TiRuAl in Cmcm; DFT (r2SCAN); electron occupation of the 3d subshell per titanium atom: 2.8; centre of gravity of the occupied Ti 3d states with respect to the Fermi energy: -2.14 eV; electron occupation of the 4d subshell per ruthenium atom: 7.5; centre of gravity of the occupied Ru 4d states with respect to the Fermi energy: -3.03 eV; electron occupation of the 3p subshell per aluminum atom: 2.3; centre of gravity of the occupied Al 3p states with respect to the Fermi energy: -3.61 eV
rhombohedral Tl₃Sc₃TiSe₈ in R3̄m; r²SCAN+rVV10; electron occupation of the 4p subshell per selenium atom: 4.7; DOS-weighted average of E − E_VBM over occupied Se 4p states: -2.98 eV
monoclinic Gd₄NCl₅ in C2/m; DFT (r2SCAN); electron occupation of the 5d subshell per gadolinium atom: 1.8; DOS-weighted average of E − E_VBM over occupied Gd 5d states: -3.22 eV; electron occupation of the 4f subshell per gadolinium atom: 7.1; DOS-weighted average of E − E_VBM over occupied Gd 4f states: -5.82 eV; electron occupation of the 2p subshell per nitrogen atom: 4.0; DOS-weighted average of E − E_VBM over occupied N 2p states: -4.12 eV
monoclinic NaIrH₂Cl₈ in C2/m; r²SCAN+rVV10; electron occupation of the 5d subshell per iridium atom: 6.8; DOS-weighted average of E − E_VBM over occupied Ir 5d states: -3.82 eV; electron occupation of the 1s subshell per hydrogen atom: 0.4; DOS-weighted average of E − E_VBM over occupied H 1s states: -5.64 eV; electron occupation of the 3p subshell per chlorine atom: 5.3; DOS-weighted average of E − E_VBM over occupied Cl 3p states: -2.29 eV
RbPbNbSe4 in P21/m; r²SCAN+rVV10; electron occupation of the 4p subshell per rubidium atom: 6.0; DOS-weighted average of E − E_VBM over occupied Rb 4p states: -10.28 eV; electron occupation of the 6s subshell per lead atom: 2.0; DOS-weighted average of E − E_VBM over occupied Pb 6s states: -6.87 eV; electron occupation of the 6p subshell per lead atom: 1.5; electron occupation of the 4d subshell per niobium atom: 3.9
orthorhombic La₇Pt₂Ge₂ in Imm2; DFT (r2SCAN); electron occupation of the 5d subshell per lanthanum atom: 2.1; centre of gravity of the occupied La 5d states with respect to the Fermi energy: -1.77 eV; electron occupation of the 4f subshell per lanthanum atom: 0.2; centre of gravity of the occupied La 4f states with respect to the Fermi energy: -1.62 eV; electron occupation of the 5d subshell per platinum atom: 8.9; centre of gravity of the occupied Pt 5d states with respect to the Fermi energy: -3.57 eV
monoclinic KB₅O₇(OH)₂·H₂O in P2₁/c; r²SCAN+rVV10; electron occupation of the 3p subshell per potassium atom: 6.0; DOS-weighted average of E − E_VBM over occupied K 3p states: -10.18 eV; electron occupation of the 1s subshell per hydrogen atom: 0.4; DOS-weighted average of E − E_VBM over occupied H 1s states: -5.93 eV; electron occupation of the 2p subshell per boron atom: 1.1; DOS-weighted average of E − E_VBM over occupied B 2p states: -4.65 eV
trigonal TlCaAsCl₆ in P312; r²SCAN+rVV10; electron occupation of the 6s subshell per thallium atom: 2.0; DOS-weighted average of E − E_VBM over occupied Tl 6s states: -3.18 eV; electron occupation of the 6p subshell per thallium atom: 0.7; electron occupation of the 4s subshell per arsenic atom: 2.0; DOS-weighted average of E − E_VBM over occupied As 4s states: -9.40 eV; electron occupation of the 4p subshell per arsenic atom: 2.2
LiAgPtCl6 in P-31c; DFT (r2SCAN); electron occupation of the 4d subshell per silver atom: 9.9; DOS-weighted average of E − E_VBM over occupied Ag 4d states: -1.87 eV; electron occupation of the 5d subshell per platinum atom: 8.0; DOS-weighted average of E − E_VBM over occupied Pt 5d states: -3.81 eV; electron occupation of the 3p subshell per chlorine atom: 5.4; DOS-weighted average of E − E_VBM over occupied Cl 3p states: -2.51 eV
tetragonal SrLa₂Fe₆Si₆ in I4/mmm; DFT (r2SCAN); electron occupation of the 5d subshell per lanthanum atom: 2.4; centre of gravity of the occupied La 5d states with respect to the Fermi energy: -2.68 eV; electron occupation of the 4f subshell per lanthanum atom: 0.2; centre of gravity of the occupied La 4f states with respect to the Fermi energy: -1.85 eV; electron occupation of the 3d subshell per iron atom: 6.8; centre of gravity of the occupied Fe 3d states with respect to the Fermi energy: -2.39 eV
Lu3Ni7B2 in P63/mmc; DFT (r2SCAN); electron occupation of the 2p subshell per boron atom: 2.7; centre of gravity of the occupied B 2p states with respect to the Fermi energy: -4.56 eV
rhombohedral Ti₃Co₄In in R3̄m; DFT (r2SCAN); electron occupation of the 5p subshell per indium atom: 2.8; centre of gravity of the occupied In 5p states with respect to the Fermi energy: -3.28 eV
monoclinic Ca₃Al₂Si₄ in C2/m; DFT (r2SCAN); electron occupation of the 3p subshell per aluminum atom: 2.2; centre of gravity of the occupied Al 3p states with respect to the Fermi energy: -4.56 eV; electron occupation of the 3p subshell per silicon atom: 3.5; centre of gravity of the occupied Si 3p states with respect to the Fermi energy: -2.89 eV
FeCo7 in Fmmm; DFT (r2SCAN); electron occupation of the 3d subshell per iron atom: 6.7; centre of gravity of the occupied Fe 3d states with respect to the Fermi energy: -3.02 eV; electron occupation of the 3d subshell per cobalt atom: 7.8; centre of gravity of the occupied Co 3d states with respect to the Fermi energy: -2.84 eV
epsilon-bismuth(III) oxide; DFT (r2SCAN); electron occupation of the 6s subshell per bismuth atom: 1.7; DOS-weighted average of E − E_VBM over occupied Bi 6s states: -8.24 eV; electron occupation of the 6p subshell per bismuth atom: 1.5; DOS-weighted average of E − E_VBM over occupied Bi 6p states: -3.16 eV; electron occupation of the 2p subshell per oxygen atom: 5.0; DOS-weighted average of E − E_VBM over occupied O 2p states: -2.29 eV
rhombohedral Zn₃ScGaO₆ in R3m; DFT (r2SCAN); electron occupation of the 3d subshell per zinc atom: 9.9; DOS-weighted average of E − E_VBM over occupied Zn 3d states: -4.38 eV; electron occupation of the 3d subshell per scandium atom: 1.2; DOS-weighted average of E − E_VBM over occupied Sc 3d states: -2.93 eV; electron occupation of the 4s subshell per gallium atom: 0.5; DOS-weighted average of E − E_VBM over occupied Ga 4s states: -6.70 eV
CoNi9Cu2 in P4/mmm; DFT (r2SCAN); electron occupation of the 3d subshell per cobalt atom: 7.7; centre of gravity of the occupied Co 3d states with respect to the Fermi energy: -3.28 eV; electron occupation of the 3d subshell per nickel atom: 8.8; centre of gravity of the occupied Ni 3d states with respect to the Fermi energy: -2.17 eV; electron occupation of the 3d subshell per copper atom: 9.7; centre of gravity of the occupied Cu 3d states with respect to the Fermi energy: -3.09 eV
orthorhombic SrBiS₃ in P2₁2₁2₁; r²SCAN+rVV10; electron occupation of the 6s subshell per bismuth atom: 1.9; DOS-weighted average of E − E_VBM over occupied Bi 6s states: -10.22 eV; electron occupation of the 6p subshell per bismuth atom: 2.2; electron occupation of the 3p subshell per sulfur atom: 4.8; DOS-weighted average of E − E_VBM over occupied S 3p states: -2.28 eV
orthorhombic YCo₃Si₂ in Imma; DFT (r2SCAN); electron occupation of the 4d subshell per yttrium atom: 2.2; centre of gravity of the occupied Y 4d states with respect to the Fermi energy: -2.62 eV; electron occupation of the 3d subshell per cobalt atom: 8.0; centre of gravity of the occupied Co 3d states with respect to the Fermi energy: -1.77 eV; electron occupation of the 3p subshell per silicon atom: 2.9; centre of gravity of the occupied Si 3p states with respect to the Fermi energy: -4.14 eV
tetragonal BaMnCuAs₂ in I4̄m2; DFT (r2SCAN); electron occupation of the 5p subshell per barium atom: 6.0; centre of gravity of the occupied Ba 5p states with respect to the Fermi energy: -13.89 eV; electron occupation of the 3d subshell per manganese atom: 5.5; centre of gravity of the occupied Mn 3d states with respect to the Fermi energy: -3.30 eV; electron occupation of the 3d subshell per copper atom: 9.7; centre of gravity of the occupied Cu 3d states with respect to the Fermi energy: -2.95 eV
Cs2Ag2NpTe4 in C2/m; r²SCAN+rVV10; electron occupation of the 5p subshell per cesium atom: 6.0; DOS-weighted average of E − E_VBM over occupied Cs 5p states: -8.86 eV; electron occupation of the 4d subshell per silver atom: 9.9; DOS-weighted average of E − E_VBM over occupied Ag 4d states: -4.00 eV; electron occupation of the 6d subshell per neptunium atom: 2.3; electron occupation of the 5f subshell per neptunium atom: 4.0
rhombohedral Ac₆BiO₁₂ in R3̄; DFT (r2SCAN); electron occupation of the 5f subshell per actinium atom: 0.4; centre of gravity of the occupied Ac 5f states with respect to the Fermi energy: -1.20 eV; electron occupation of the 2p subshell per oxygen atom: 4.8; centre of gravity of the occupied O 2p states with respect to the Fermi energy: -1.27 eV
orthorhombic Sc₁₁Ir₄Ga₉ in Cmmm; DFT (r2SCAN); electron occupation of the 4p subshell per gallium atom: 2.4; centre of gravity of the occupied Ga 4p states with respect to the Fermi energy: -2.60 eV
tetragonal NbNi₉Sn₂ in P4/mmm; DFT (r2SCAN); electron occupation of the 5p subshell per tin atom: 3.0; centre of gravity of the occupied Sn 5p states with respect to the Fermi energy: -4.79 eV
monoclinic Yb₂GeSe₄ in P2₁/m; r²SCAN+rVV10; electron occupation of the 5d subshell per ytterbium atom: 1.5; electron occupation of the 4f subshell per ytterbium atom: 13.6; centre of gravity of the occupied Yb 4f states with respect to the Fermi energy: -0.17 eV; electron occupation of the 4s subshell per germanium atom: 1.3; centre of gravity of the occupied Ge 4s states with respect to the Fermi energy: -10.56 eV; electron occupation of the 4p subshell per germanium atom: 2.2
monoclinic C₈H₂O₄Br₄ in C2/m; r²SCAN+rVV10; electron occupation of the 2p subshell per carbon atom: 2.3; DOS-weighted average of E − E_VBM over occupied C 2p states: -5.39 eV; electron occupation of the 1s subshell per hydrogen atom: 0.4; DOS-weighted average of E − E_VBM over occupied H 1s states: -8.74 eV; electron occupation of the 2p subshell per oxygen atom: 4.6; DOS-weighted average of E − E_VBM over occupied O 2p states: -4.56 eV
cubic TiNiPdIn in F4̄3m; DFT (r2SCAN); electron occupation of the 5s subshell per indium atom: 1.2; centre of gravity of the occupied In 5s states with respect to the Fermi energy: -6.74 eV; electron occupation of the 5p subshell per indium atom: 2.7; centre of gravity of the occupied In 5p states with respect to the Fermi energy: -3.32 eV
orthorhombic BaCu₃In₃ in Pmmn; DFT (r2SCAN); electron occupation of the 5p subshell per barium atom: 5.9; centre of gravity of the occupied Ba 5p states with respect to the Fermi energy: -13.49 eV; electron occupation of the 3d subshell per copper atom: 9.8; centre of gravity of the occupied Cu 3d states with respect to the Fermi energy: -2.99 eV; electron occupation of the 5s subshell per indium atom: 1.3; centre of gravity of the occupied In 5s states with respect to the Fermi energy: -5.40 eV
monoclinic C₂H₁₄N₂O₁₆P₄Sc₂ in P2/c; r²SCAN+rVV10; electron occupation of the 2p subshell per nitrogen atom: 3.9; DOS-weighted average of E − E_VBM over occupied N 2p states: -6.87 eV; electron occupation of the 1s subshell per hydrogen atom: 0.5; DOS-weighted average of E − E_VBM over occupied H 1s states: -6.19 eV; electron occupation of the 3d subshell per scandium atom: 1.1; DOS-weighted average of E − E_VBM over occupied Sc 3d states: -3.24 eV
triclinic Eu₂(HPO₃)₃ in P1̄; DFT (r2SCAN); electron occupation of the 3p subshell per phosphorus atom: 1.4; DOS-weighted average of E − E_VBM over occupied P 3p states: -5.11 eV; electron occupation of the 2p subshell per oxygen atom: 4.9; DOS-weighted average of E − E_VBM over occupied O 2p states: -2.56 eV
tetragonal BaMg₄Ag₂ in P4₂/mnm; DFT (r2SCAN); electron occupation of the 5p subshell per barium atom: 6.0; centre of gravity of the occupied Ba 5p states with respect to the Fermi energy: -14.02 eV; electron occupation of the 4d subshell per silver atom: 9.9; centre of gravity of the occupied Ag 4d states with respect to the Fermi energy: -5.22 eV
BaCrN3 in P21/m; DFT (r2SCAN); electron occupation of the 5p subshell per barium atom: 5.9; centre of gravity of the occupied Ba 5p states with respect to the Fermi energy: -13.60 eV; electron occupation of the 3d subshell per chromium atom: 4.5; centre of gravity of the occupied Cr 3d states with respect to the Fermi energy: -3.49 eV; electron occupation of the 2p subshell per nitrogen atom: 3.7; centre of gravity of the occupied N 2p states with respect to the Fermi energy: -5.13 eV